Relaxed structures from a DFT study of these cases:
- F on N's site with added H near the interface of SiO2 on the polar faces of GaN
- F on N's site near the interface of SiO2 on the polar faces of GaN

They can include metastable forms and reference structures, such as a clean host or a free molecule. Learned potentials proposed many of the starting structures, and made any amorphous part.

A periodic cell (FGa79H7N74O73Si33, charge +3), relaxed in r2SCAN:
267
Lattice="11.4786 0 0 -0.4415 11.4701 0 0.483 -0.349 25.1699" pbc="T T T"
N 2.303 8.854 0.427
N 8.456 7.201 0.509
N 4.594 11.117 0.589
N 9.381 4.183 0.708
N 3.219 5.74 0.703
N 0.12 6.486 0.7
N 5.405 8.018 0.667
N 1.888 0.466 0.842
N 1.015 3.469 0.837
N 6.244 4.887 0.75
N 10.708 9.568 0.818
N 7.721 10.363 0.842
N 10.318 1.189 0.898
N 7.195 1.928 0.888
N 4.105 2.727 0.957
Ga 8.01 5.431 1.228
Ga 1.883 7.072 1.227
Ga 10.256 7.739 1.205
Ga 4.07 9.355 1.183
Ga 3.718 0.885 1.313
Ga 11.132 4.742 1.315
Ga 4.99 6.215 1.336
Ga 7.188 8.56 1.278
Ga 1.032 10.096 1.284
Ga 6.753 0.115 1.354
Ga 8.976 2.422 1.402
Ga 2.764 4.005 1.412
Ga 0.566 1.706 1.477
Ga 5.875 3.182 1.494
Ga 9.454 10.895 1.469
N 1.903 7.052 3.237
N 10.261 7.783 3.231
N 4.09 9.323 3.212
N 6.748 0.126 3.339
N 3.677 0.893 3.323
N 11.162 4.721 3.3
N 8.057 5.493 3.278
N 4.976 6.268 3.299
N 7.175 8.552 3.256
N 1.026 10.075 3.269
N 0.583 1.679 3.416
N 8.95 2.427 3.382
N 5.862 3.183 3.427
N 2.77 3.982 3.363
N 9.415 10.848 3.413
Ga 0.134 6.52 3.846
Ga 8.502 7.295 3.834
Ga 1.916 0.379 3.936
Ga 9.403 4.218 3.881
Ga 6.276 4.989 3.902
Ga 3.21 5.775 3.923
Ga 5.405 8.059 3.891
Ga 2.35 8.821 3.9
Ga 10.751 9.556 3.896
Ga 7.63 10.326 3.939
Ga 4.541 11.083 3.933
Ga 10.293 1.167 3.999
Ga 7.186 1.898 3.984
Ga 4.077 2.675 3.977
Ga 1.011 3.47 3.969
N 1.896 0.379 5.916
N 7.173 1.919 5.945
N 1.007 3.455 5.923
N 9.397 4.229 5.903
N 6.284 4.997 5.915
N 3.234 5.762 5.895
N 0.138 6.516 5.855
N 8.5 7.305 5.859
N 5.424 8.049 5.895
N 2.35 8.83 5.89
N 10.754 9.572 5.889
N 7.634 10.325 5.927
N 4.547 11.089 5.921
N 10.287 1.16 5.976
N 4.081 2.692 5.952
Ga 8.057 5.506 6.173
Ga 10.291 7.808 6.38
Ga 3.654 0.889 6.535
Ga 0.601 1.666 6.548
Ga 8.934 2.436 6.51
Ga 5.854 3.204 6.537
Ga 2.759 3.991 6.54
Ga 11.18 4.727 6.493
Ga 1.916 7.043 6.477
Ga 7.17 8.559 6.54
Ga 1.026 10.083 6.547
Ga 9.411 10.817 6.515
Ga 6.747 0.13 6.552
Ga 4.978 6.282 6.555
Ga 4.109 9.317 6.557
H 9.854 6.556 8.101
N 1.948 7.055 8.425
N 10.146 7.503 8.382
N 6.757 0.15 8.528
N 3.644 0.889 8.504
N 0.606 1.653 8.525
N 8.91 2.442 8.458
N 5.848 3.231 8.507
N 2.724 4.009 8.5
N 11.157 4.708 8.467
N 5.004 6.276 8.545
N 7.16 8.572 8.536
N 4.123 9.315 8.549
N 9.428 10.768 8.499
N 1.016 10.075 8.557
F 8.022 5.515 8.679
Ga 10.276 1.154 9.019
Ga 4.032 2.698 9.075
Ga 0.262 6.476 9.056
Ga 4.54 11.126 9.144
Ga 1.927 0.409 9.248
Ga 7.15 1.945 9.161
Ga 1.011 3.428 9.205
Ga 9.541 4.046 9.213
Ga 3.201 5.772 9.189
Ga 5.423 8.04 9.243
Ga 2.352 8.796 9.168
Ga 7.643 10.382 9.193
Ga 10.81 9.752 9.337
Ga 6.01 4.906 9.374
Ga 8.469 7.549 9.375
N 10.221 1.18 10.895
N 0.227 6.53 10.896
N 3.989 2.761 10.958
N 7.118 1.961 11.103
N 9.357 4.211 11.078
N 3.226 5.77 11.11
N 2.371 8.801 11.114
N 7.73 10.36 11.135
N 4.526 11.157 11.125
N 0.891 3.427 11.226
N 8.499 7.287 11.233
N 1.923 0.41 11.297
N 6.196 4.949 11.292
N 5.473 8.057 11.256
N 10.775 9.487 11.276
Ga 4.12 9.358 11.544
Ga 6.784 0.162 11.738
Ga 0.42 1.564 11.747
Ga 8.908 2.401 11.705
Ga 11.124 4.848 11.663
Ga 3.746 1.054 11.787
Ga 5.707 3.092 11.807
Ga 2.722 3.998 11.818
Ga 8.002 5.44 11.79
Ga 1.909 7.008 11.831
Ga 10.365 7.578 11.756
Ga 9.503 10.925 11.75
Ga 4.889 6.286 12.022
Ga 7.225 8.643 11.971
Ga 1.115 10.047 11.966
O 10.601 6.071 13.064
O 10.956 0.342 13.194
O 4.874 2.032 13.227
H 2.743 3.95 13.338
H 1.664 6.911 13.329
O 8.928 1.984 13.451
O 6.196 11.262 13.458
O 8.176 5.299 13.557
O 7.426 8.927 13.738
O 1.449 9.77 13.694
O 4.822 6.383 13.82
Si 9.824 0.939 14.297
Si 9.584 5.585 14.28
Si 7.072 10.351 14.461
O 8.505 11.12 14.748
Si 4.955 2.437 14.85
O 6.059 3.645 14.862
O 10.151 4.239 14.925
O 3.168 8.088 14.875
Si 2.391 9.506 14.977
O 3.553 10.653 14.951
Si 3.933 6.688 15.155
O 3.498 2.925 15.329
O 2.824 5.495 15.316
O 9.618 6.841 15.282
O 10.599 1.695 15.479
O 0.982 3.53 15.678
O 6.093 10.246 15.748
O 5.44 1.204 15.751
Si 10.901 3.227 15.952
Si 2.493 4.04 15.955
O 7.377 5.854 16.011
Si 4.723 11.089 16.007
Si 6.774 4.331 16.167
O 1.55 9.574 16.329
Si 8.512 6.963 16.458
O 4.782 6.815 16.555
O 7.901 3.309 16.695
O 8.191 8.543 16.655
O 10.509 9.876 16.85
O 5.606 4.465 17.283
O 10.341 3.387 17.469
O 2.632 4.123 17.531
Si 0.493 9.6 17.532
Si 9.034 9.662 17.501
O 4.193 10.821 17.499
O 8.123 10.987 17.673
Si 5.264 5.95 17.874
O 9.115 6.478 17.872
Si 8.81 3.216 18.052
O 0.522 8.168 18.305
O 0.899 10.803 18.554
O 6.605 6.444 18.68
O 8.577 1.828 18.817
Si 2.743 4.876 18.943
O 4.06 5.83 18.932
Si 4.871 -0.164 19.034
Si 8.01 0.325 18.987
O 9.39 9.207 19.02
O 6.418 0.281 19.117
O 8.34 4.372 19.092
Si 8.133 5.981 19.072
O 1.451 5.808 19.211
O 3.99 1.172 19.303
Si 0.991 7.309 19.6
O 2.899 3.669 19.979
O 4.034 10.053 20.008
Si 1.189 -0.128 20.085
O 2.269 8.055 20.249
O 1.635 1.413 20.302
Si 3.115 2.11 20.305
O 8.142 11.088 20.335
Si 9.427 10.115 20.373
O 8.597 6.628 20.466
O 10.693 11.105 20.521
O 11.234 7.154 20.66
Si 2.874 9.388 20.935
O 1.69 10.481 21.073
Si 9.77 7.377 21.295
O 9.456 8.957 21.492
O 3.942 2.208 21.693
O 5.368 0.054 22.297
O 3.256 8.95 22.468
Si 4.837 1.478 22.795
O 9.678 6.75 22.822
O 5.743 8.955 23.383
O 4.926 4.466 23.499
O 1.122 7.644 23.499
O 6.05 2.231 23.589
O 9.755 2.212 23.639
O 11.075 4.565 23.552
O 2.325 5.027 23.552
O 6.972 6.547 23.642
O 1.129 1.199 23.732
O 8.372 4.43 23.655
Ga 5.61 10.696 23.728
O 7.795 -0.249 23.804
O 4.271 6.908 23.786
Si 2.287 8.702 23.754
O 9.924 10.636 23.831
Ga 6.608 3.999 23.937
Ga 0.763 5.895 23.881
Si 8.53 7.03 23.921
O 8.314 8.619 23.852
O 1.617 10.19 23.884
O 3.72 0.998 23.952
Si 9.795 3.756 24.039
Ga 10.863 0.882 24.069
Si 3.776 5.378 24.063
Si 5.735 7.552 24.054
Si 2.315 0.272 24.24
Si 8.451 10.161 24.228
H 7.646 1.546 25.029
H 1.513 3.06 24.981
H 11.136 9.35 24.971
H 4.673 2.405 25.11

A periodic cell (FGa79H7N74O73Si33, charge +3), relaxed in r2SCAN:
267
Lattice="11.4786 0 0 -0.4415 11.4701 0 0.483 -0.349 25.1699" pbc="T T T"
N 2.313 8.863 0.434
N 8.468 7.211 0.517
N 4.607 11.129 0.593
N 9.395 4.193 0.716
N 3.235 5.751 0.711
N 0.133 6.494 0.711
N 5.421 8.032 0.675
N 1.03 3.479 0.844
N 6.26 4.898 0.758
N 10.721 9.577 0.823
N 7.734 10.374 0.848
N 1.899 0.473 0.854
N 10.332 1.197 0.903
N 7.209 1.938 0.894
N 4.123 2.739 0.968
Ga 8.027 5.443 1.244
Ga 1.896 7.08 1.238
Ga 10.27 7.749 1.217
Ga 4.083 9.367 1.188
Ga 3.732 0.895 1.319
Ga 11.145 4.751 1.329
Ga 5.007 6.227 1.344
Ga 7.206 8.569 1.292
Ga 1.042 10.103 1.298
Ga 6.766 0.125 1.361
Ga 8.991 2.431 1.41
Ga 2.779 4.015 1.42
Ga 0.577 1.716 1.485
Ga 5.893 3.195 1.506
Ga 9.468 10.902 1.477
N 1.919 7.062 3.243
N 10.278 7.793 3.234
N 4.11 9.334 3.216
N 6.767 0.136 3.345
N 3.696 0.904 3.329
N 11.178 4.733 3.311
N 8.079 5.506 3.289
N 4.999 6.279 3.305
N 7.2 8.558 3.271
N 1.041 10.085 3.278
N 0.599 1.691 3.422
N 8.968 2.434 3.387
N 5.886 3.197 3.438
N 2.789 3.993 3.37
N 9.433 10.857 3.417
Ga 1.932 0.391 3.939
Ga 9.419 4.225 3.893
Ga 6.303 5.004 3.917
Ga 3.232 5.788 3.923
Ga 0.147 6.536 3.859
Ga 8.531 7.304 3.866
Ga 5.426 8.071 3.896
Ga 2.369 8.832 3.905
Ga 10.765 9.561 3.917
Ga 7.651 10.336 3.947
Ga 4.56 11.093 3.938
Ga 10.311 1.173 4.006
Ga 7.208 1.907 3.993
Ga 4.099 2.686 3.977
Ga 1.027 3.481 3.976
N 1.918 0.396 5.916
N 1.029 3.469 5.931
N 9.416 4.227 5.907
N 6.315 5.011 5.929
N 3.266 5.777 5.893
N 0.16 6.527 5.857
N 8.537 7.311 5.898
N 5.449 8.062 5.9
N 2.376 8.842 5.889
N 10.769 9.576 5.891
N 7.656 10.334 5.932
N 4.57 11.099 5.928
N 10.31 1.166 5.98
N 7.198 1.927 5.957
N 4.11 2.705 5.952
Ga 8.094 5.514 6.216
Ga 3.676 0.902 6.526
Ga 0.618 1.678 6.549
Ga 8.963 2.435 6.523
Ga 5.882 3.217 6.536
Ga 2.788 4.008 6.523
Ga 11.191 4.747 6.486
Ga 1.938 7.052 6.47
Ga 10.329 7.807 6.478
Ga 7.196 8.571 6.543
Ga 1.04 10.095 6.54
Ga 9.433 10.823 6.537
Ga 6.774 0.136 6.558
Ga 5.008 6.298 6.556
Ga 4.132 9.326 6.56
N 1.957 7.057 8.412
N 10.326 7.797 8.443
N 6.787 0.147 8.539
N 3.667 0.908 8.497
N 0.626 1.679 8.54
N 8.942 2.431 8.48
N 5.88 3.241 8.514
N 2.773 4.034 8.483
N 11.171 4.729 8.451
N 7.219 8.549 8.549
N 1.034 10.099 8.535
N 9.44 10.795 8.518
F 8.118 5.507 8.591
N 5.038 6.305 8.558
N 4.157 9.322 8.566
Ga 10.305 1.129 9.046
Ga 0.207 6.527 8.994
Ga 4.055 2.71 9.063
Ga 1.048 3.483 9.14
Ga 2.349 8.807 9.121
Ga 4.566 11.145 9.124
Ga 1.94 0.388 9.194
Ga 7.18 1.944 9.156
Ga 9.582 4.041 9.199
Ga 3.216 5.806 9.173
Ga 8.625 7.46 9.154
Ga 10.786 9.558 9.209
Ga 7.676 10.361 9.209
Ga 5.482 8.063 9.256
Ga 6.008 4.916 9.377
N 0.285 6.501 10.855
N 10.288 1.151 10.957
N 4.017 2.78 10.954
N 8.688 7.076 11.029
N 7.144 1.998 11.112
N 9.418 4.148 11.085
N 3.286 5.799 11.096
N 2.328 8.815 11.071
N 4.537 11.194 11.111
N 0.963 3.484 11.164
N 10.777 9.457 11.231
N 7.709 10.402 11.161
N 1.947 0.408 11.287
N 6.221 4.973 11.296
N 5.446 8.123 11.314
H 8.036 7.753 11.404
Ga 0.53 1.653 11.533
Ga 4.03 9.409 11.486
Ga 11.166 4.858 11.639
Ga 8.961 2.358 11.732
Ga 10.469 7.581 11.716
Ga 6.767 0.255 11.77
Ga 3.747 1.071 11.756
Ga 5.723 3.12 11.799
Ga 2.77 4.04 11.795
Ga 8.055 5.351 11.761
Ga 1.936 7.013 11.793
Ga 9.518 10.853 11.766
Ga 1.055 10.044 11.937
Ga 4.916 6.316 12.049
Ga 6.772 9.123 12.296
O 10.641 6.077 13.052
O 4.941 1.978 13.208
O 10.696 -0.006 13.346
H 2.79 3.968 13.316
H 1.713 6.91 13.296
O 6.114 10.734 13.322
O 8.763 1.805 13.435
O 8.198 5.336 13.533
O 1.437 9.71 13.65
O 4.809 6.413 13.845
O 7.526 8.793 13.913
Si 9.683 0.811 14.34
Si 9.616 5.583 14.256
Si 7.019 10.18 14.652
Si 4.965 2.404 14.832
O 6.056 3.622 14.848
O 10.158 4.199 14.854
O 3.121 8.071 14.941
Si 2.32 9.48 14.972
O 3.451 10.663 14.973
O 8.228 11.185 14.992
Si 3.903 6.672 15.18
O 3.504 2.88 15.311
O 2.82 5.449 15.318
O 9.64 6.8 15.304
O 10.539 1.655 15.411
O 0.976 3.46 15.646
O 5.462 1.14 15.693
O 5.916 10.118 15.81
Si 10.881 3.171 15.894
Si 2.481 3.987 15.943
O 7.367 5.832 16
Si 4.609 11.07 16.039
Si 6.765 4.311 16.158
O 1.453 9.574 16.306
Si 8.503 6.937 16.448
O 4.76 6.787 16.576
O 8.159 8.521 16.638
O 7.887 3.28 16.677
O 10.44 9.897 16.883
O 5.592 4.431 17.268
O 10.328 3.341 17.415
O 2.608 4.066 17.523
Si 0.436 9.617 17.54
Si 8.973 9.638 17.527
O 4.084 10.878 17.534
O 8.019 10.928 17.708
Si 5.244 5.906 17.883
O 9.091 6.477 17.875
Si 8.806 3.179 18.027
O 0.478 8.191 18.319
O 0.863 10.823 18.549
O 6.586 6.391 18.692
O 8.562 1.792 18.797
Si 2.697 4.846 18.929
O 4.037 5.768 18.934
Si 7.955 0.308 19.01
O 9.323 9.171 19.038
Si 4.811 -0.138 19.072
O 6.361 0.301 19.134
O 8.354 4.341 19.067
O 1.419 5.81 19.148
Si 8.125 5.949 19.073
O 3.94 1.198 19.346
Si 0.968 7.302 19.588
O 2.801 3.663 19.999
O 3.988 10.065 20.025
Si 1.141 -0.146 20.095
O 2.263 8.023 20.234
O 1.592 1.387 20.362
Si 3.055 2.116 20.355
Si 9.375 10.093 20.385
O 8.088 11.067 20.355
O 8.592 6.589 20.47
O 10.637 11.09 20.503
O 11.222 7.136 20.657
Si 2.836 9.364 20.937
O 1.621 10.423 21.066
Si 9.758 7.354 21.299
O 9.432 8.933 21.497
O 3.907 2.232 21.726
O 5.365 0.077 22.298
O 3.241 8.937 22.462
Si 4.831 1.498 22.808
O 9.675 6.744 22.829
O 5.741 8.97 23.386
O 4.94 4.485 23.502
O 1.118 7.654 23.515
O 6.05 2.248 23.591
O 9.768 2.221 23.645
O 11.086 4.572 23.556
O 2.338 5.041 23.559
O 6.979 6.559 23.65
O 1.14 1.204 23.738
O 8.383 4.435 23.66
Ga 5.617 10.714 23.727
O 7.804 -0.242 23.805
O 4.28 6.924 23.797
Si 2.29 8.706 23.766
O 9.931 10.645 23.829
Ga 6.619 4.014 23.948
Ga 0.773 5.901 23.897
Si 8.536 7.038 23.933
O 8.321 8.627 23.861
O 1.635 10.2 23.888
O 3.73 1.007 23.973
Si 9.806 3.765 24.047
Ga 10.873 0.89 24.078
Si 3.789 5.392 24.073
Si 5.744 7.569 24.062
Si 8.459 10.169 24.236
Si 2.324 0.279 24.256
H 7.661 1.558 25.035
H 1.526 3.072 24.989
H 11.15 9.356 24.975
H 4.696 2.418 25.121

A periodic cell (FGa79H7N74O73Si33, charge +1), relaxed in r2SCAN:
267
Lattice="11.4786 0 0 -0.4415 11.4701 0 0.483 -0.349 25.1699" pbc="T T T"
N 2.312 8.881 0.42
N 8.475 7.24 0.481
N 4.608 11.149 0.578
N 9.397 4.216 0.68
N 6.264 4.919 0.724
N 3.239 5.767 0.7
N 0.136 6.513 0.695
N 5.422 8.046 0.664
N 1.908 0.5 0.84
N 1.034 3.505 0.83
N 10.729 9.604 0.799
N 7.736 10.391 0.813
N 10.332 1.227 0.882
N 7.208 1.966 0.872
N 4.13 2.763 0.954
Ga 8.03 5.47 1.228
Ga 1.899 7.096 1.237
Ga 10.274 7.774 1.206
Ga 4.086 9.386 1.186
Ga 6.771 0.153 1.345
Ga 3.741 0.923 1.324
Ga 11.141 4.772 1.325
Ga 5.013 6.237 1.347
Ga 7.209 8.587 1.283
Ga 1.047 10.129 1.296
Ga 8.989 2.465 1.403
Ga 2.784 4.034 1.423
Ga 0.58 1.743 1.474
Ga 5.899 3.229 1.509
Ga 9.47 10.928 1.453
N 8.082 5.541 3.228
N 1.926 7.083 3.229
N 10.282 7.822 3.205
N 7.196 8.585 3.245
N 4.105 9.36 3.197
N 6.761 0.172 3.314
N 3.703 0.938 3.318
N 11.172 4.759 3.29
N 5.007 6.289 3.298
N 1.046 10.112 3.262
N 0.601 1.719 3.4
N 8.962 2.475 3.364
N 5.89 3.243 3.429
N 2.791 4.017 3.363
N 9.434 10.889 3.383
Ga 0.147 6.559 3.849
Ga 1.936 0.422 3.933
Ga 9.399 4.279 3.91
Ga 3.239 5.81 3.936
Ga 8.53 7.316 3.863
Ga 5.419 8.086 3.881
Ga 2.367 8.852 3.906
Ga 10.763 9.591 3.898
Ga 7.647 10.371 3.913
Ga 4.561 11.119 3.935
Ga 10.304 1.213 3.984
Ga 7.201 1.944 3.989
Ga 4.112 2.723 3.992
Ga 1.023 3.512 3.97
Ga 6.347 5.045 3.964
N 0.162 6.554 5.835
N 8.544 7.371 5.827
N 1.925 0.428 5.894
N 10.301 1.206 5.939
N 7.18 1.967 5.94
N 1.028 3.498 5.91
N 9.414 4.274 5.865
N 6.363 5.057 5.936
N 3.26 5.8 5.898
N 5.421 8.075 5.866
N 2.367 8.857 5.881
N 10.776 9.623 5.863
N 7.641 10.398 5.874
N 4.564 11.122 5.912
N 4.12 2.74 5.958
Ga 10.341 7.85 6.434
Ga 3.679 0.933 6.536
Ga 0.611 1.705 6.527
Ga 8.954 2.49 6.489
Ga 2.779 4.028 6.54
Ga 11.182 4.771 6.485
Ga 1.926 7.069 6.494
Ga 7.168 8.633 6.452
Ga 1.048 10.13 6.534
Ga 9.419 10.867 6.495
Ga 6.764 0.18 6.558
Ga 5.894 3.283 6.569
Ga 8.139 5.553 6.556
Ga 5.018 6.298 6.575
Ga 4.125 9.344 6.559
N 8.911 2.499 8.428
N 11.178 4.75 8.443
N 1.898 7.07 8.44
N 10.275 7.822 8.446
N 7.2 8.565 8.434
N 6.777 0.166 8.53
N 3.662 0.923 8.496
N 0.606 1.682 8.488
N 5.882 3.304 8.549
N 2.739 4.033 8.487
Ga 8.485 7.118 8.476
N 4.142 9.324 8.547
N 1.027 10.118 8.512
N 9.415 10.849 8.453
N 4.979 6.284 8.568
Ga 10.268 1.201 8.989
Ga 0.142 6.545 9.034
Ga 4.05 2.736 9.075
Ga 9.461 4.202 9.084
Ga 2.335 8.822 9.128
Ga 10.74 9.604 9.124
Ga 7.677 10.329 9.146
Ga 4.556 11.145 9.128
Ga 1.914 0.417 9.199
Ga 7.172 1.977 9.164
Ga 1.004 3.459 9.155
Ga 3.168 5.806 9.185
Ga 5.491 8.039 9.212
Ga 5.996 4.971 9.515
F 7.556 6.268 9.918
N 10.196 1.228 10.868
N 0.095 6.544 10.94
N 3.974 2.763 10.955
N 9.29 4.262 10.98
N 7.108 1.973 11.113
N 0.888 3.423 11.131
N 3.162 5.789 11.113
N 2.337 8.804 11.077
N 10.773 9.58 11.14
N 7.713 10.349 11.116
N 4.521 11.15 11.121
N 5.464 8.041 11.245
N 1.912 0.42 11.257
N 6.12 4.91 11.467
Ga 10.31 7.782 11.537
Ga 4.095 9.338 11.474
Ga 11.074 4.781 11.63
Ga 6.782 0.17 11.718
Ga 3.718 1.047 11.749
Ga 0.416 1.587 11.664
Ga 8.899 2.461 11.69
Ga 9.501 10.957 11.655
Ga 2.676 3.997 11.787
Ga 1.83 7.021 11.823
Ga 5.672 3.069 11.853
Ga 7.978 5.399 11.915
Ga 1.083 10.068 11.896
Ga 7.162 8.688 12.008
Ga 4.825 6.276 12.059
N 8.568 7.314 12.121
O 10.959 0.281 13.148
H 8.668 7.38 13.146
O 4.792 2.005 13.235
H 2.671 3.953 13.308
O 10.97 5.293 13.348
H 1.617 6.983 13.327
O 9.065 2.038 13.443
O 6.672 0.034 13.487
O 8.341 4.837 13.586
O 1.427 9.746 13.634
O 7.147 9.04 13.782
O 4.735 6.352 13.864
Si 9.872 0.909 14.263
Si 9.713 5.218 14.341
Si 6.997 10.492 14.474
O 8.493 11.135 14.745
Si 4.865 2.424 14.84
O 6.024 3.574 14.883
O 3.112 8.071 14.936
Si 2.342 9.492 14.93
O 3.517 10.629 14.906
O 9.559 6.692 15.077
Si 3.853 6.657 15.193
O 3.406 2.949 15.262
O 2.706 5.498 15.375
O 10.666 1.573 15.496
O 9.962 4.153 15.492
O 5.266 1.226 15.821
O 6.051 10.382 15.789
O 0.922 3.473 15.887
Si 2.436 4.021 15.989
O 7.351 5.75 15.974
Si 4.617 11.102 16.013
Si 10.877 3.038 16.176
Si 6.769 4.227 16.184
Si 8.539 6.832 16.337
O 1.493 9.6 16.279
O 4.723 6.75 16.592
O 8.232 8.422 16.576
O 7.839 3.176 16.786
O 10.479 9.839 16.849
O 5.604 4.4 17.301
O 2.758 4.053 17.544
Si 0.475 9.593 17.507
Si 9.002 9.562 17.463
O 4.035 10.771 17.478
O 10.314 2.989 17.705
O 8.084 10.883 17.68
O 9.136 6.346 17.768
Si 5.267 5.883 17.882
Si 8.734 3.052 18.149
O 0.542 8.171 18.303
O 0.886 10.803 18.52
O 6.633 6.388 18.645
O 8.372 1.709 18.947
Si 2.767 4.824 18.945
Si 4.754 -0.224 19.006
Si 7.909 0.171 18.999
O 4.104 5.751 18.997
Si 8.164 5.908 19.006
O 9.347 9.091 18.982
O 6.322 0.088 19.081
O 8.344 4.298 19.119
O 1.463 5.769 19.101
O 3.953 1.161 19.284
Si 1 7.248 19.56
O 2.798 3.622 20.002
O 3.893 10.034 20.008
Si 1.12 -0.19 20.064
Si 3.082 2.07 20.317
O 2.282 7.935 20.259
Si 9.386 10.025 20.32
O 8.039 10.907 20.334
O 1.631 1.317 20.366
O 8.635 6.585 20.388
O 10.59 11.103 20.399
O 11.254 7.051 20.622
Si 2.783 9.312 20.94
O 1.51 10.307 21.049
Si 9.794 7.31 21.254
O 9.532 8.897 21.45
O 3.954 2.201 21.671
O 5.366 0.058 22.298
O 3.228 8.935 22.463
Si 4.852 1.491 22.787
O 9.663 6.726 22.789
O 5.746 8.978 23.379
O 4.931 4.479 23.492
O 11.088 4.597 23.524
O 2.341 5.068 23.542
O 1.101 7.68 23.512
O 9.788 2.244 23.6
O 6.069 2.251 23.556
O 8.379 4.431 23.619
O 6.988 6.582 23.633
O 1.149 1.226 23.722
Ga 5.621 10.718 23.737
O 7.806 -0.225 23.776
O 4.293 6.926 23.78
Si 2.279 8.725 23.774
O 8.349 8.656 23.796
O 9.937 10.676 23.8
O 3.733 1.04 23.948
Ga 6.62 4.02 23.936
Ga 0.774 5.919 23.895
Si 8.545 7.068 23.903
O 1.645 10.229 23.872
Si 9.808 3.785 24.02
Ga 10.881 0.918 24.069
Si 3.793 5.401 24.067
Si 5.749 7.578 24.058
Si 2.334 0.307 24.247
Si 8.468 10.192 24.206
H 7.655 1.593 25.015
H 1.534 3.101 24.975
H 11.162 9.38 24.952
H 4.695 2.442 25.108
